formula & space group & functional & volume-normalised absorption cross-section of a small spherical particle in water over 400–700 nm [μm²/μm³] & volume-normalised absorption cross-section of a small spherical particle in water over 700–1350 nm [μm²/μm³] \\
\hline
YPtIn4 & Cmcm, orthorhombic & r2SCAN & 12 & 4.0 \\